DFT results

| compound | space group | functional | remark | result | observed |
|---|---|---|---|---|---|
| cobalt tin antimonide (Co4SnSb12) | Im-3, no. 204 | r²SCAN | - | Co 3d PDOS per atom integrated over occupied states 8.0; Co 3d-band center vs. EF (occupied states) -1.98 eV; Sn 5s PDOS per atom integrated over occupied states 1.8; Sn 5s-band center vs. EF (occupied states) -6.64 eV; Sn 5p PDOS per atom integrated over occupied states 2.1; Sn 5p-band center vs. EF (occupied states) -3.93 eV | - |
| LaMn2GeC | Cmcm | r²SCAN | - | largest local spin moment inside an integration sphere 2.88 μ_B; energy difference E_non-AM − EAM between the most stable non-altermagnetic and altermagnetic orders -129 meV per magnetic atom | - |
| AgAu2Sn4 intermetallic | R-3m, no. 166 | r²SCAN | - | bulk elastic modulus 75 GPa | - |
| Ba5Ge2Sb | I4/mcm, no. 140 | r²SCAN | - | Ba 5p PDOS per atom integrated over occupied states 6.0; Ba 5p-band center vs. EF (occupied states) -14.44 eV; Ge 4s PDOS per atom integrated over occupied states 1.7; Ge 4s-band center vs. EF (occupied states) -7.68 eV; Ge 4p PDOS per atom integrated over occupied states 4.0; Ge 4p-band center vs. EF (occupied states) -1.50 eV | - |
| ZnAl2Te3Se | P1, no. 1 | HSE | - | theoretical VBM–CBM gap 2.5 eV | - |
| CaAl2 intermetallic | P6_3/mmc, no. 194 | r²SCAN | - | zz component of the Ca electric-field-gradient tensor in its principal axis system -0.20 ×10²¹ V/m²; EFG asymmetry parameter η at the Ca site 0.00; magnitude of the Ca quadrupole coupling constant 0.192 MHz; highest nuclear quadrupole resonance frequency of calcium 0.041 MHz; zz component of the Al electric-field-gradient tensor in its principal axis system 1.47 ×10²¹ V/m²; EFG asymmetry parameter η at the Al site 0.00 | - |
| calcium vanadium oxide (CaV2O4) | Fddd, no. 70 | HSE | - | theoretical VBM–CBM gap 2.6 eV | CaV2O4 (Pnma): optical gap 0.07 eV (onset of optical conductivity, optical conductivity from reflectivity) |
| yttrium indium sulfide (Y3InS6) | Pnnm, no. 58 | r²SCAN | - | mean Bader charge on yttrium atoms 2.03 e; mean Bader charge on indium atoms 1.44 e; mean Bader charge on sulfur atoms -1.26 e | - |
| lithium titanium phosphide (Li5TiP3) | C2/c, no. 15 | r²SCAN | - | shortest Ti–P distance 2.34 Å; shortest Li–P distance 2.45 Å | - |
| La4CoSi | P-1 | r²SCAN | - | shortest La–Co distance 2.38 Å; shortest La–Si distance 3.09 Å | - |
| Nb2WMo8 intermetallic | C2/m, no. 12 | r²SCAN | - | zz component of the Nb electric-field-gradient tensor in its principal axis system 1.80 ×10²¹ V/m²; EFG asymmetry parameter η at the Nb site 0.36; magnitude of the Nb quadrupole coupling constant 13.9 MHz; highest nuclear quadrupole resonance frequency of niobium 2.29 MHz; zz component of the W electric-field-gradient tensor in its principal axis system 1.70 ×10²¹ V/m²; EFG asymmetry parameter η at the W site 0.59 | - |
| Cs2WF6 | P-3m1 | r2SCAN + spin-orbit coupling | may be wrong, to judge by measurements | MAE per unit volume -25.1 MJ/m³; magnetocrystalline anisotropy (MCA) -27 meV per magnetic atom; net spin magnetization 0.14 T | - |